a-SiO2 with an OH site density of 4.1 sites/nm², reaction [C4H10O3P]* + Mo(CO)6 → [C4H10O3P]Mo(CO)5* + CO at a full inhibitor layer of butylphosphonic acid (bound by BuPO3H2 + OH* → PC4H10O3* + H2O; 3.4 per nm²), 1.45 nm² surface unit cell by r2SCAN+rVV10 (remark: not checked against measurements; an unconfirmed saddle; one patch of a glass that a learned potential made; the slab has a lower form) -> ETS relative to the separated reactants 0.65 eV, activation energy from the adsorbed state 1.47 eV
clean (0001) surface of ruthenium, reaction [C5H7O2]* + RuCpEt(CO)2 → [C5H7O2]Ru(C5H5)Et(CO)* + CO (RuCpEt(CO)2 = dicarbonyl(cyclopentadienyl)(ethyl)ruthenium) at a full inhibitor layer of acetylacetone (enol) (bound by Hacac → C5H7O2* + ½ H2; 2.5 per nm²), less one molecule per cell,, 1.57 nm² surface unit cell by optB88-vdW//r2SCAN+rVV10 (remark: not checked against measurements; from a constrained structure, not a true saddle) -> ETS relative to the separated reactants 0.34 eV, activation energy from the adsorbed state 1.33 eV
non-crystalline Si3N4 with 4.3 surface NH2 and 4.3 surface NH per square nanometer, reaction N-H* + MoO2Cl2 → N-MoO2Cl* + HCl at a full inhibitor layer of acetic acid (bound by AcOH + NH2* → C2H3O2* + NH3; 4.3 per nm²), less one molecule per cell,, 1.16 nm² surface unit cell by optB88-vdW//r2SCAN+rVV10 (remark: not checked against measurements; its edge-sharing tetrahedra may be unusually reactive; one patch of a glass that a learned potential made; the slab has a lower form) -> ETS relative to the separated reactants -0.11 eV, activation energy from the adsorbed state 1.18 eV, ΔEr for forming the adsorbed products from the non-interacting reactants -0.51 eV, reaction energy including product desorption, relative to the separated reactants -0.08 eV
clean (110) surface of tungsten, reaction Mo(NtBu)2(NMe2)2 → Mo(NtBu)2(NMe2)* + NMe2* (Mo(NtBu)2(NMe2)2 = bis(tert-butylimido)bis(dimethylamido)molybdenum) at a full inhibitor layer of acetic acid (bound by AcOH → C2H3O2* + ½ H2; 7.4 per nm²), less one molecule per cell,, 1.48 nm² surface unit cell by rev-vdW-DF2//r2SCAN+rVV10 (remark: not checked against measurements; from a constrained structure, not a true saddle; the inhibitors move aside, over an unknown barrier) -> ETS relative to the separated reactants 4.34 eV, activation energy from the adsorbed state 4.85 eV, transition-state destabilization by the inhibitor (positive if raised), inhibited minus uninhibited surface at their respective best sites 9.09 eV
a-Al2O3 with an OH site density of 7.2 sites/nm², reaction [C2H5O]* + Mo(cht)(CO)3 → [C2H5O]Mo(cht)(CO)2* + CO (Mo(cht)(CO)3 = tricarbonyl(cycloheptatriene)molybdenum) at a full inhibitor layer of ethanol (bound by EtOH + OH* → C2H5O* + H2O; 5.4 per nm²), 1.11 nm² surface unit cell by optB88-vdW//r2SCAN+rVV10 (remark: not checked against measurements; a spectator ligand has slipped on or left its metal; an unconfirmed saddle; one patch of a glass that a learned potential made; the slab has a lower form) -> ETS relative to the separated reactants 1.62 eV, activation energy from the adsorbed state 2.47 eV
a-HfO2 with an OH site density of 6.7 sites/nm², reaction O-H* + Hf(NMe2)4 → O-Hf(NMe2)3* + HNMe2 (Hf(NMe2)4 = tetrakis(dimethylamido)hafnium) at a full inhibitor layer of trichloro(propyl)silane (bound by Si(nPr)Cl3 + H* → SiC3H7Cl2* + HCl; 2.5 per nm²), less one molecule per cell,, 1.19 nm² surface unit cell by rev-vdW-DF2//r2SCAN+rVV10 (remark: not checked against measurements; a surface atom is drawn up, over an unknown barrier; from a constrained structure, not a true saddle; one patch of a glass that a learned potential made; the top may be a constrained point on the way into the layer) -> ETS relative to the separated reactants 0.29 eV, activation energy from the adsorbed state 1.11 eV, transition-state destabilization by the inhibitor (positive if raised), inhibited minus uninhibited surface at their respective best sites 1.96 eV